## chalcopyrite LiAlTe₂
r2SCAN+rVV10 results
hole eff. mass (ab plane): 0.82 m₀
hole mass parallel to the c-axis: 0.59 m₀

## ZnBeS₂ (space group Cm, no. 8)
r²SCAN results
b-axis hole mass m_h,b: 0.29 m₀
hole effective mass at 24° from the c* axis: 0.83 m₀
m_h* at 2° from [101̄]: 5.0 m₀